DFT results

When LaPdAuSn2 [P4/nmm] (+1.5% uniaxial strain along [110]) is calculated with DFT-r2SCAN, the electronic DOS in a window of about ±0.2 eV centered on the Fermi energy is 0.395 states/eV per atom, the strain energy is 1.046 meV/atom and the axial stress under uniaxial loading (tensile positive) is 0.940 GPa.
We ran evGW0@r2SCAN on CTe2 [P42/mnm] and found that its calculated band-gap energy is 2.50 eV.
When rhombohedral SrOsF6 [R-3] is calculated with DFT-HSE06 (remark: doubtful: the run may have ended in a false, metastable or unconverged electronic or spin state), the lowest q = 0 optical phonon frequency ν_opt (minus sign if imaginary) is -535.2 cm^-1.
When TiTaCr2C4 [R-3m] is calculated with HLE17 (remark: doubtful: a missing or small moment may come from starting with too little spin, or none), the electronic DOS in a window of about ±0.2 eV centered on the Fermi energy is 0.910 states/eV per atom.
When cubic Ag3TlHfS4 [P-43m] is calculated with PET-OMAD-S (machine-learned potential), the volume is 26.1 A^3/atom.
We ran DFT-HSE06 on monoclinic ordered PbS0.4Se0.4Te0.2 [C2/m] (-2.25% [010] uniaxial strain) and found that its calculated lowest direct band-gap energy E_dir is 0.736 eV, its strain energy is 6.364 meV/atom and its axial stress under uniaxial loading (tensile positive) is -3.179 GPa.
When YScPt2 [P4/mmm] is calculated with DFT-PBEsol, the single-crystal elastic constant C13 is 115.6 GPa, the single-crystal elastic constant C33 is 192.0 GPa, the single-crystal elastic constant C44 is 46.44 GPa, the VRH Poisson's ratio is 0.363, the polycrystalline longitudinal elastic wave velocity vl is 4.062 km/s and the polycrystalline shear wave velocity is 1.885 km/s.
We ran MS1 on cubic CaLu2O4 [Fd-3m] (remark: doubtful) and found that its harmonic mean of the directional hole effective masses is 1.763 mₑ.